First-principles data

At the r²SCAN-D4/SMD//B3LYP-D4 level, the cleavage of the Si-N bond in Si(NHSiH3)2F-NHSiH3 (Si3N4 cluster model) by aqueous F⁻ in the presence of NH4⁺ (associative mechanism, 3 additional explicit waters, preformed etchant complex at 1 mol/L) (remark: this method missed its lab check) shows a Gibbs energy of the reactant complex relative to the separated reactants (25 °C) of 18.8 kJ/mol, a Gibbs energy of the first transition state relative to the separated reactants (Si-F forms, 25 °C) of 38.9 kJ/mol, a Gibbs energy of the first intermediate relative to the separated reactants (adduct, 25 °C) of 2.8 kJ/mol, a Gibbs energy of the second transition state relative to the separated reactants (H transfer, 25 °C) of 16.5 kJ/mol, a Gibbs energy of the second intermediate relative to the separated reactants (adduct, 25 °C) of 18.2 kJ/mol and a Gibbs energy of the third transition state relative to the separated reactants (Si-N breaks, 25 °C) of 35.4 kJ/mol.
According to LC-ωPBE-D3(BJ)/SMD//B3LYP-D4, the aqueous cleavage of the B-O bond of [B(OH)2F-OSiH3]⁻ (a cluster model of borosilicate glass) by H3PO4 (3 further explicit waters, etchant at 1 mol/L, dissociative path) (remark: this method missed its lab check) has a Gibbs energy of the reactant complex relative to the separated reactants (25 °C) of -1.1 kJ/mol, a Gibbs energy of the first transition state relative to the separated reactants (B-O breaks and H transfer, 25 °C) of 38.3 kJ/mol, a Gibbs energy of the intermediate relative to the separated reactants (with the bond broken and nothing in its place, 25 °C) of 7.9 kJ/mol, a Gibbs energy of the second transition state relative to the separated reactants (B-O forms, 25 °C) of 33.1 kJ/mol and a Gibbs energy of the product complex relative to the separated reactants (25 °C) of 0.4 kJ/mol.
At the ωB97M-V/SMD//B3LYP-D4 level, the cleavage of the Si–Ge bond by NH3 in water for the Si(GeH3)(OH)2-GeH3 cluster model of SiGe (3 added explicit waters, c(etchant) = 1 mol/L, along the associative path) (remark: this method missed its lab check) shows a Gibbs energy of the reactant complex relative to the separated reactants (25 °C) of 21.5 kJ/mol, a Gibbs energy of the first transition state relative to the separated reactants (Si-N forms, 25 °C) of 45.9 kJ/mol, a Gibbs energy of the first intermediate relative to the separated reactants (adduct, 25 °C) of 42.6 kJ/mol, a Gibbs energy of the second intermediate relative to the separated reactants (with the bond broken and a new group on the center, 25 °C) of 68.3 kJ/mol, a Gibbs energy of the third transition state relative to the separated reactants (H transfer, 25 °C) of 74.4 kJ/mol and a Gibbs energy of the product complex relative to the separated reactants (25 °C) of -34.9 kJ/mol.
According to LC-ωPBE-D3(BJ)/SMD//B3LYP-D4, the aqueous cleavage of the Si-Si bond of Si(SiH3)2(OH)-SiH3 (a cluster model of silicon) by NH3 (3 further explicit waters, etchant at 1 mol/L, direct path with no adduct) (remark: this method missed its lab check) has a Gibbs energy of the reactant complex relative to the separated reactants (25 °C) of 17.8 kJ/mol, a Gibbs energy of the first transition state relative to the separated reactants (Si-N forms and Si-Si breaks, 25 °C) of 132.3 kJ/mol, a Gibbs energy of the intermediate relative to the separated reactants (with the bond broken and a new group on the center, 25 °C) of 119.7 kJ/mol, a Gibbs energy of the second transition state relative to the separated reactants (H transfer, 25 °C) of 117.1 kJ/mol and a Gibbs energy of the product complex relative to the separated reactants (25 °C) of -22.9 kJ/mol.